monoclinic Pt2IrLa4 (C2/m) | DFT-r2SCAN | hydrostatic bulk modulus 39.3 GPa | universal anisotropy index 1.4
monoclinic Rh3Ag2O8 (C2/m) | DFT-r2SCAN | hydrostatic bulk modulus 53.3 GPa
hexagonal CrTiSi (P-62m) | DFT-r2SCAN | hydrostatic bulk modulus 154 GPa | universal anisotropy index 0.42
tetragonal GaNiMn2 | DFT-r2SCAN | hydrostatic bulk modulus 58.2 GPa
cubic WCu3Te4 (P-43m) | r²SCAN+rVV10 | hydrostatic bulk modulus 26.5 GPa